Computed values

KSr2Ta3O9 in P4/mmm by r2SCAN meta-GGA → E_form -3.11 eV/atom
orthorhombic PbF2 by r2SCAN+rVV10 → E_form -2.59 eV/atom [lab value: formation enthalpy -664 kJ/mol, or -2.294 eV/atom (orthorhombic)]
LuBiO4 in Cmmm by r2SCAN meta-GGA → E_form -2.15 eV/atom
HfPd5Al2 in I4/mmm by r2SCAN meta-GGA → E_form -0.90 eV/atom
Ta2BN in Cmcm by r2SCAN meta-GGA → E_form -1.02 eV/atom
AgSbO3 in F-43m by r2SCAN meta-GGA → E_form -1.15 eV/atom
ScZr4Ru3 in P4/mmm by DFT (PBEsol) → E_form -0.43 eV/atom
Be2TeSe in Pna21 by HSE06 hybrid DFT → E_form -0.69 eV/atom
Ga3AlP4 in Pmn21 by HSEsol → E_form -0.55 eV/atom
SnB2O5 in P21/c by HSE06 hybrid DFT → E_form -2.09 eV/atom
Tm6YS8 in Fm-3m by r2SCAN meta-GGA → E_form -2.30 eV/atom
Hg2PoSe in Cmmm by r2SCAN+rVV10 → E_form -0.07 eV/atom
CuZnTa2O7 in Pca21 by r2SCAN+U → E_form -2.48 eV/atom
Lu7BiMo4O24 in P1 by r2SCAN+U → E_form -2.94 eV/atom
HgZnTe2 in Pna21 by r2SCAN meta-GGA → E_form -0.37 eV/atom
Bi8TiF6 in Pmmn by r2SCAN meta-GGA → E_form -1.62 eV/atom
Cd2ZnAlSi2As5Se in P1 by HSEsol → E_form -0.35 eV/atom
ZrSnO4 in Cmmm by r2SCAN meta-GGA → E_form -2.76 eV/atom
Ta4CN4 in I4/m by r2SCAN meta-GGA → E_form -1.08 eV/atom
NaCu3TiSe4 in P-421m by HSE06 hybrid DFT → E_form -0.82 eV/atom
YMnTe4 in P4/nmm by r2SCAN+rVV10 → E_form -0.90 eV/atom
rock-salt HgSe in Fm-3m by r2SCAN+rVV10 → E_form -0.14 eV/atom [lab value: HgSe (sphalerite, F-43m): formation enthalpy -58.6 kJ/mol]
La3CI6 in P-1 by r2SCAN meta-GGA → E_form -1.56 eV/atom
Ga3Al7Se15 in Cc by r2SCAN meta-GGA → E_form -0.91 eV/atom